{"compound": "tetragonal F5H4K", "space_group": "I41/a, no. 88", "method": "r2SCAN", "∂Eg/∂p [meV/GPa]": 110, "calculated volume deformation potential of the band gap aV [eV]": -1.53, "calculated direct band gap deformation potential ∂Eg,dir/∂ln V [eV]": -1.54, "bulk modulus −V(∂P/∂V) [GPa]": 14.0}
{"compound": "orthorhombic RbI3 (rubidium triiodide)", "space_group": "Pnma, no. 62", "method": "r²SCAN+rVV10", "∂Eg/∂p [meV/GPa]": -86.4, "calculated volume deformation potential of the band gap aV [eV]": 1.00, "calculated direct band gap deformation potential ∂Eg,dir/∂ln V [eV]": 0.93, "bulk modulus −V(∂P/∂V) [GPa]": 11.6}
{"compound": "ZnP4", "space_group": "P21/c", "method": "r2SCAN", "∂Eg/∂p [meV/GPa]": -107, "calculated volume deformation potential of the band gap aV [eV]": 7.10, "calculated direct band gap deformation potential ∂Eg,dir/∂ln V [eV]": 6.83, "bulk modulus −V(∂P/∂V) [GPa]": 66.4}
{"compound": "orthorhombic Au2BaS4Si", "space_group": "I222, no. 23", "method": "r²SCAN+rVV10", "∂Eg/∂p [meV/GPa]": -129, "calculated volume deformation potential of the band gap aV [eV]": 4.73, "calculated direct band gap deformation potential ∂Eg,dir/∂ln V [eV]": 5.60, "bulk modulus −V(∂P/∂V) [GPa]": 36.7}
{"compound": "orthorhombic Tm2S3 (dithulium trisulfide)", "space_group": "Pnma, no. 62", "method": "r2SCAN", "remark": "4f levels left out", "∂Eg/∂p [meV/GPa]": -42.5, "calculated volume deformation potential of the band gap aV [eV]": 3.74, "calculated direct band gap deformation potential ∂Eg,dir/∂ln V [eV]": 3.74, "bulk modulus −V(∂P/∂V) [GPa]": 88.0}
{"compound": "orthorhombic ordered Hg0.5Zn0.5Te", "space_group": "Pna21, no. 33", "method": "r²SCAN+rVV10", "∂Eg/∂p [meV/GPa]": 75.8, "calculated volume deformation potential of the band gap aV [eV]": -3.59, "calculated direct band gap deformation potential ∂Eg,dir/∂ln V [eV]": -3.59, "bulk modulus −V(∂P/∂V) [GPa]": 47.4}
{"compound": "rhombohedral As3Cd2NaZn2", "space_group": "R-3m, no. 166", "method": "r2SCAN", "∂Eg/∂p [meV/GPa]": 90.3, "calculated volume deformation potential of the band gap aV [eV]": -3.79, "calculated direct band gap deformation potential ∂Eg,dir/∂ln V [eV]": -3.79, "bulk modulus −V(∂P/∂V) [GPa]": 41.9}
{"compound": "triclinic C9H14Br5Cu2N", "space_group": "P-1, no. 2", "method": "r²SCAN+rVV10", "∂Eg/∂p [meV/GPa]": -80.9, "calculated volume deformation potential of the band gap aV [eV]": 1.01, "calculated direct band gap deformation potential ∂Eg,dir/∂ln V [eV]": 0.82, "logarithmic volume derivative of the magnetic moment": 0.35, "bulk modulus −V(∂P/∂V) [GPa]": 12.5}
{"compound": "BaSrNiF6", "space_group": "P-31c", "method": "r²SCAN+U", "∂Eg/∂p [meV/GPa]": 13.7, "calculated volume deformation potential of the band gap aV [eV]": -0.71, "calculated direct band gap deformation potential ∂Eg,dir/∂ln V [eV]": -0.79, "logarithmic volume derivative of the magnetic moment": -0.01, "bulk modulus −V(∂P/∂V) [GPa]": 51.6}
{"compound": "monoclinic BaBi2Ga2O7", "space_group": "C2, no. 5", "method": "r2SCAN", "∂Eg/∂p [meV/GPa]": -85.1, "calculated volume deformation potential of the band gap aV [eV]": 2.93, "calculated direct band gap deformation potential ∂Eg,dir/∂ln V [eV]": 2.37, "bulk modulus −V(∂P/∂V) [GPa]": 34.4}
{"compound": "Pd2N2F3", "space_group": "C2/m", "method": "r²SCAN+rVV10", "∂Eg/∂p [meV/GPa]": -1.6, "calculated volume deformation potential of the band gap aV [eV]": 0.03, "calculated direct band gap deformation potential ∂Eg,dir/∂ln V [eV]": -0.16, "logarithmic volume derivative of the magnetic moment": 0.00, "bulk modulus −V(∂P/∂V) [GPa]": 16.6}
{"compound": "potassium dawsonite (KAl(CO3)(OH)2)", "method": "r2SCAN", "∂Eg/∂p [meV/GPa]": 167, "calculated volume deformation potential of the band gap aV [eV]": -6.91, "calculated direct band gap deformation potential ∂Eg,dir/∂ln V [eV]": -6.91, "bulk modulus −V(∂P/∂V) [GPa]": 41.3}
{"compound": "orthorhombic Cs2Pt3S4", "space_group": "Fmmm, no. 69", "method": "r²SCAN+rVV10", "∂Eg/∂p [meV/GPa]": -26.5, "calculated volume deformation potential of the band gap aV [eV]": 0.70, "calculated direct band gap deformation potential ∂Eg,dir/∂ln V [eV]": 1.35, "bulk modulus −V(∂P/∂V) [GPa]": 26.4}
{"compound": "tetragonal MnO8Se2Zn", "space_group": "I-4m2, no. 119", "method": "r²SCAN+U", "∂Eg/∂p [meV/GPa]": -57.8, "calculated volume deformation potential of the band gap aV [eV]": 4.86, "calculated direct band gap deformation potential ∂Eg,dir/∂ln V [eV]": 5.01, "logarithmic volume derivative of the magnetic moment": 0.05, "bulk modulus −V(∂P/∂V) [GPa]": 83.9}
{"compound": "monoclinic F5Fe3O", "space_group": "C2/m, no. 12", "method": "r²SCAN+U", "∂Eg/∂p [meV/GPa]": -4.8, "calculated volume deformation potential of the band gap aV [eV]": 0.58, "calculated direct band gap deformation potential ∂Eg,dir/∂ln V [eV]": 0.04, "logarithmic volume derivative of the magnetic moment": 0.10, "bulk modulus −V(∂P/∂V) [GPa]": 120}
{"compound": "monoclinic C4H4CdN6S4", "space_group": "C2/c, no. 15", "method": "r²SCAN+rVV10", "∂Eg/∂p [meV/GPa]": -117, "calculated volume deformation potential of the band gap aV [eV]": 2.37, "calculated direct band gap deformation potential ∂Eg,dir/∂ln V [eV]": 2.05, "bulk modulus −V(∂P/∂V) [GPa]": 20.3}